- GaAl3As4 [Amm2], +1.5% uniaxial strain along [100]: DFT-PBEsol (remark: doubtful) long-wavelength refractive index (mean over directions) 3.255; vs observed: Al0.75Ga0.25As (alloy, F-43m): refractive index 3.08 (film, at 1310 nm, m-line grating coupling)